Computed values

Calculations on trigonal Fe2 Ga2 Te5 in P-3m1, trigonal with r2SCAN+rVV10 (remark: not the ground state) yield a crystallographic density Dx of 6.000 g/cc, an average distance from each atom to its closest neighbor of 2.653 Å, an a of 4.072 Å, a unit-cell edge length c of 17.14 Å and a mean first-shell distance ⟨R⟩ for the Te site of 2.732 Å.
Calculations on monoclinic Ag2 Al1 Bi1 O4 in P2/m, monoclinic with HSE yield a crystallographic density Dx of 7.480 g/cc, an average distance from each atom to its closest neighbor of 2.026 Å, an a of 5.799 Å, a lattice constant b of 3.205 Å, a unit-cell edge length c of 6.501 Å and an angle β between the conventional lattice vectors a and c of 108.6 °.
Calculations on cubic Al1 Co2 Mn1 in Pm-3m, cubic with r²SCAN yield a crystallographic density Dx of 7.202 g/cc, an average distance from each atom to its closest neighbor of 2.460 Å and an a of 5.690 Å.
With r²SCAN, we obtain for rhombohedral Be1 Pb1 S1 Te1 in R3m, rhombohedral (at 0.5 GPa) a crystallographic density Dx of 6.568 g/cc, an average distance from each atom to its closest neighbor of 2.560 Å and an average distance from the Be site to its 6 nearest neighbors of 2.723 Å.
Calculations on monoclinic N2 O2 Se3 in C2/c, monoclinic with rev-vdW-DF2 yield a crystallographic density Dx of 3.914 g/cc, an average distance from each atom to its closest neighbor of 1.722 Å, an a of 18.27 Å, a lattice constant b of 4.482 Å, a unit-cell edge length c of 6.158 Å and an angle β between the conventional lattice vectors a and c of 91.89 °.
With r2SCAN+rVV10, we obtain for HCl in I4mm (at 1.5 GPa) a crystallographic density Dx of 1.847 g/cc, an average distance from each atom to its closest neighbor of 1.285 Å and a minimum nearest-neighbour distance for H of 1.285 Å. Experiment gives HCl (cubic, Fm-3m) at ambient pressure a density of 1.469 g/cm³ (107 K).
With r²SCAN, we obtain for rhombohedral Co2 Ru1 Sc4 Zn1 in R-3m, rhombohedral a crystallographic density Dx of 5.993 g/cc, an average distance from each atom to its closest neighbor of 2.720 Å, an a of 4.486 Å, a unit-cell edge length c of 22.14 Å and an average distance from the Co site to its 14 nearest neighbors of 2.937 Å.
Calculations on trigonal Al5 Ga3 N7 Sb1 in P3m1, trigonal with r²SCAN yield a crystallographic density Dx of 4.544 g/cc, an average distance from each atom to its closest neighbor of 1.960 Å, an a of 3.126 Å, a unit-cell edge length c of 24.36 Å and an average distance from the Sb site to its 4 nearest neighbors of 3.033 Å.